Calculated properties

restructured variant of non-crystalline Si3N4 carrying both NH and F, one impact of a neutral 50 eV Ar atom, incident at 75° from the normal, on a line that passes 0.80 Å from H 0.7 Å above the top and 1.53 Å from N at the top, slab at 0 K | RPBE on r²SCAN geometries (remark: not checked against measurements; a longer run might end differently; one trajectory, not a mean; a learned potential made the glass) | reaction energy for initial slab + free projectile → relaxed slab + outgoing species at rest 3.02 eV
OH-covered (0001) face of α-Al2O3 bearing 15.3 bridging OH groups per square nanometre, ordered monolayer of the aminosilane C10H16F9NSi (O-H* + R-SiMe2(NMe2) → O-SiMe2R* + HNMe2, R = 1H,1H,2H,2H-perfluorohexyl), 2.04 molecules/nm², 2 per cell | rev-vdW-DF2 (remark: this kind of calculation missed its lab check; such changes were mostly too negative) | work function change upon coating (vacuum level shift, no band bending) 0.99 eV
non-crystalline Ga-Zn oxide of metal composition Ga:Zn = 1:5, O atom (bonded to 1 Ga and 3 Zn; 2.55 Å from the defect) (the lower in coupling of 2 such) at an O vacancy with one H 2.4 Å away (charge -1; as H on metal; the missing O was bonded to 4 Zn; the metals nearest to the vacant site are Zn at 1.6 Å, Zn at 1.6 Å, Zn at 1.8 Å, Zn at 2.3 Å and Zn at 3.2 Å) | LAK on r²SCAN geometries (remark: such values missed their lab check; a learned potential made the glass; the structure isn't a minimum in HSE06; it may ionize in a larger cell; metals trap two of the electrons, and in HSE06 such forms are almost never as stable as charge +1) | ¹⁷O quadrupole coupling constant (C_Q) 2.44 MHz
gaseous BCl(OH), name: chloro(hydroxo)boron | binary-encounter-Bethe (BEB) theory on G0W0 levels//ωB97X-D3(BJ) (remark: not checked against measurements) | total electron ionization cross section at 70 eV 7.07 Å² | total electron ionization cross section at 100 eV 6.92 Å² | total electron ionization cross section at 200 eV 5.53 Å² | total electron ionization cross section at 500 eV 3.26 Å² | total electron ionization cross section at 1000 eV 1.98 Å²
gas-phase reaction SiHCl2F + HF → SiHClF2 + HCl | r²SCAN-D4//ωB97X-D3(BJ) (remark: the same calculation in ωB97M-V missed its lab check on activation energies) | enthalpy of the singlet transition state relative to the separated reactants at 298 K 86.0 kJ mol⁻¹
hexagonal GeO2, Y at the Ge position, charge 0, spin 1/2, about C1 symmetry, nucleus: Y with 6 O at 2.04 to 3.05 Å, part of the defect, 2.48 Å from the atom with the most spin | r²SCAN on HSE06 geometries (remark: a lower, rearranged state exists) | atomic spin population (Voronoi partitioning) -0.009 electrons
substitutional Cu on the Ru site at the RuAl(110)/Ti(0001) coincidence interface, interfacial solute density of one atom per 1.26 nm², 10:18 surface cells in coincidence at 5.3°, titanium layer strained by -2.2% and -4.2% | RPBE (remark: not checked against measurements; an idealized interface, with no sites tried inside the Ti) | E_seg,min (from a substitutional site in bulk RuAl, negative if bound) 0.07 eV
a free-standing (100) film of 6 cation layers cut from polar orthorhombic (Pca21) HfO2, polar axis c, 1×2 cell, bare, doped with 2 Sm for Hf and 1 O vacancy per 51 Å² cell, dopants in the outermost cation layer | r²SCAN+rVV10 (remark: not checked against measurements; the doped film is only metastable) | Sm doping energy relative to bixbyite Sm2O3 as reactant and monoclinic HfO2 as product -0.112 eV per Sm | doping-induced change in the vacuum level difference (dopant-side surface minus opposite surface) -1.45 eV
zircon-type HfSiO4, B at the Si position paired with Si on the Hf site, charge -1, atom: Si with 5 O at 1.70 to 1.91 Å, part of the defect | PBEsol ΔSCF on r²SCAN geometries (remark: such values missed their lab check; the frozen core may make Si's shifts 10 to 20% too large) | Si 2p XPS chemical shift relative to the defect-free host 1.40 eV
gas-phase dissociative electron attachment e⁻ + Ni(OH)(hfac) → Ni(OH) + hfac⁻, hfac: hexafluoroacetylacetonato | ωB97M-V//ωB97X-D3(BJ) (remark: not checked against measurements) | thermodynamic threshold energy at 0 K 0.32 eV
hydroxylated m-HfO2(001) at a bridging OH coverage of 7.6 nm⁻², surface Hf atom (bonded to 6 O, and to Cl of the adsorbate; 1.2 Å below the adsorbate-free surface's top heavy atom) beside the adsorbed product of the step O-H* + Si2Cl6 → O-Si(SiCl3)Cl2* + HCl (SiCl3 = trichlorosilyl), θ = 0.95 nm⁻² | r²SCAN+rVV10 (remark: the product may have lower forms) | min. Hf-O bond distance 1.99 Å | longest Hf–O bond 2.25 Å | Hf–Cl bond length to the adsorbate 2.92 Å
a-Si:H with C_H = 10 at.% (simulation cell: H12Si108), reaction Si-Si + CH3OH → Si-OCH3 + H-Si of one molecule with one Si-Si bond, one typical site, d(Si–Si) = 2.38 Å, attacked Si bound to 4 Si, leaving Si to 4 Si, ∠(attacked–leaving–neighbor) = 96°, 110°, 131° | transition-state theory on r²SCAN+rVV10 (remark: not checked against measurements; a learned potential made the glass; other bonds change too; some cells of the glass have a lower form; may be several orders of magnitude too high; the highest of 2 saddles; no tunnelling or back reaction) | log₁₀ k_eff (effective rate per bond in s⁻¹, equilibrium with 1 bar gas, 25 °C) -42.4
non-crystalline In–Ga–Zn oxide with [In]:[Ga]:[Zn] = 1:1:2, In atom (bonded to 6 O; 2.82 Å from the defect) at interstitial H (charge -1; as a hydroxyl; nearest metals Zn at 2.5 Å, Zn at 2.6 Å, Zn at 2.6 Å, Zn at 2.6 Å and In at 2.7 Å) | HSE06 on r²SCAN geometries (remark: such values missed their lab check, which had only other elements; a learned potential made the glass; it may ionize in a larger cell; metals trap two of the electrons, and in HSE06 such forms are almost never as stable as charge +1; includes a lasting rearrangement of the glass) | ¹¹⁵In quadrupolar coupling constant C_Q -291 MHz
reaction SiH4* → SiH3* + H* on Si-terminated CoSi2(111) precovered with 2.7 Me-amd per nm², 1.49 nm² cell, Me-amd: N,N'-dimethylacetamidinate | r²SCAN+rVV10//rev-vdW-DF2 (remark: the same calculation in rev-vdW-DF2 missed its lab check on clean surfaces' barriers; the layer rearranges into a lower form than its reference; the layer has a lower arrangement that the search missed; counts from the reactant's rearranged layer) | ETS − EIS, with the adsorbed reactant as initial state 0.47 eV | Ea,rev (from separately adsorbed products) 1.60 eV
the reaction CHCHCCHCC* → CCHCC* + C2H2* on Ir(100) | rev-vdW-DF2 (remark: not checked against measurements) | surface reaction energy ΔE, each adsorbate in its own cell 0.06 eV
HfB2 [#191], Ag diffusing by the vacancy mechanism, on the Hf sublattice, in a pair with one Hf vacancy | optB86b-vdW on r²SCAN geometries (remark: not checked against measurements; activation energies built on it missed their lab check) | migration energy in the (001) plane 5.01 eV | Em (3D), upper bound 8.94 eV | highest saddle-point energy for solute jumps, relative to the most stable solute–vacancy pair 0.64 eV